Calculations on a shorted capacitor of tetragonal (P4mm) BaTiO3 (001) on SrO-ended SrRuO3(001) and under SrO-ended SrMoO3(001) (17 cation planes thick, ending in TiO2, cubic perovskite SrRuO3 and cubic perovskite SrMoO3 strained to fit the film, abrupt single-domain model, polarized away from the top interface, planes counted from the interface that the polarization points away from) with r2SCAN+rVV10 (remark: not checked against measurements) yield a cation–anion polar displacement along the film normal in cation plane 1 of 0.14 Å, a cation–anion polar displacement along the film normal in cation plane 2 of 0.13 Å, a cation–anion polar displacement along the film normal in cation plane 3 of 0.13 Å, a cation–anion polar displacement along the film normal in cation plane 4 of 0.12 Å, a cation–anion polar displacement along the film normal in cation plane 5 of 0.13 Å and a cation–anion polar displacement along the film normal in cation plane 6 of 0.11 Å.
With r2SCAN+rVV10, we obtain for a BaTiO3(001) thin-film capacitor (polar tetragonal P4mm phase) with O-terminated RuO2(110) electrodes at zero bias (short circuit) (11 cation planes thick, ending in BaO, rutile RuO2 strained to fit the film, single domain, polarity named as it started, planes counted from the interface that the polarization points away from) (remark: not checked against measurements; the film didn't stay uniform, so its phase and any polarization are only the starting ones; an interface reacted) a cation–anion polar displacement along the film normal in cation plane 1 of 0.50 Å, a cation–anion polar displacement along the film normal in cation plane 2 of 0.18 Å, a cation–anion polar displacement along the film normal in cation plane 3 of 0.05 Å, a cation–anion polar displacement along the film normal in cation plane 4 of 0.10 Å, a cation–anion polar displacement along the film normal in cation plane 5 of 0.08 Å and a cation–anion polar displacement along the film normal in cation plane 6 of 0.09 Å.
With r2SCAN+rVV10, we obtain for a short-circuited Fe(001)/KNbO3(001)/Fe(001) capacitor with a tetragonal P4mm film (17 cation layers ending in NbO2, bcc Fe electrodes coherently strained to the film, ideal abrupt interfaces, single-domain, layers numbered in the direction of P) (remark: not checked against measurements) a cation–anion polar displacement along the film normal in cation plane 1 of 0.07 Å, a cation–anion polar displacement along the film normal in cation plane 2 of 0.08 Å, a cation–anion polar displacement along the film normal in cation plane 3 of 0.09 Å, a cation–anion polar displacement along the film normal in cation plane 4 of 0.06 Å, a cation–anion polar displacement along the film normal in cation plane 5 of 0.09 Å and a cation–anion polar displacement along the film normal in cation plane 6 of 0.05 Å.
With r2SCAN+rVV10, we obtain for a shorted capacitor of polar (Pca21) ZrO2 (001) between Ti-ended TiN(111) electrodes (8 cation planes thick, rock-salt TiN strained to fit the film, abrupt single-domain model, polarization counted from cubic fluorite, with 1/2 O added for each outermost cation at its top interface, polarized away from the top interface, planes counted from the interface that the polarization points away from) (remark: not checked against measurements) a cation–anion polar displacement along the film normal in cation plane 1 of 0.31 Å, a cation–anion polar displacement along the film normal in cation plane 2 of 0.26 Å, a cation–anion polar displacement along the film normal in cation plane 3 of 0.27 Å, a cation–anion polar displacement along the film normal in cation plane 4 of 0.27 Å, a cation–anion polar displacement along the film normal in cation plane 5 of 0.27 Å and a cation–anion polar displacement along the film normal in cation plane 6 of 0.26 Å.
With r2SCAN+rVV10, we obtain for a shorted capacitor of wurtzite Al0.67Sc0.33N (0001) between Mo(110) electrodes (8 cation planes thick, ordered alloy with zigzag chains of the rarer cation, bcc Mo strained to fit the film, abrupt single-domain model, with Al in place of the metal of the electrode's first plane at its top interface, polarized away from the top interface, planes counted from the interface that the polarization points away from) (remark: not checked against measurements; an electrode reconstructed) a cation–anion polar displacement along the film normal in cation plane 1 of 0.54 Å, a cation–anion polar displacement along the film normal in cation plane 2 of 0.53 Å, a cation–anion polar displacement along the film normal in cation plane 3 of 0.53 Å, a cation–anion polar displacement along the film normal in cation plane 4 of 0.53 Å, a cation–anion polar displacement along the film normal in cation plane 5 of 0.53 Å and a cation–anion polar displacement along the film normal in cation plane 6 of 0.53 Å.
With r2SCAN+rVV10, we obtain for a wurtzite-phase Al0.86Sc0.14N (0001) layer between two grounded N-terminated NbN (111) contacts (N = 8 cation planes, ordered alloy, minority cation in zigzag chains, rock-salt NbN strained to the film, single domain, planes counted from the interface the polarization is directed away from) (remark: not checked against measurements; an electrode reconstructed; an interface reacted) a cation–anion polar displacement along the film normal in cation plane 1 of 0.47 Å, a cation–anion polar displacement along the film normal in cation plane 2 of 0.52 Å, a cation–anion polar displacement along the film normal in cation plane 3 of 0.54 Å, a cation–anion polar displacement along the film normal in cation plane 4 of 0.54 Å, a cation–anion polar displacement along the film normal in cation plane 5 of 0.54 Å and a cation–anion polar displacement along the film normal in cation plane 6 of 0.54 Å.
Calculations on a shorted capacitor of wurtzite Al0.67Sc0.33N (0001) between Pt(111) electrodes (8 cation planes thick, ordered alloy with zigzag chains of the rarer cation, fcc Pt strained to fit the film, abrupt single-domain model, with Mo in place of the metal of the electrode's first plane at its top interface, polarized toward the top interface, planes counted from the interface that the polarization points away from) with r2SCAN+rVV10 (remark: not checked against measurements; an electrode reconstructed) yield a cation–anion polar displacement along the film normal in cation plane 1 of 0.43 Å, a cation–anion polar displacement along the film normal in cation plane 2 of 0.50 Å, a cation–anion polar displacement along the film normal in cation plane 3 of 0.50 Å, a cation–anion polar displacement along the film normal in cation plane 4 of 0.49 Å, a cation–anion polar displacement along the film normal in cation plane 5 of 0.49 Å and a cation–anion polar displacement along the film normal in cation plane 6 of 0.49 Å.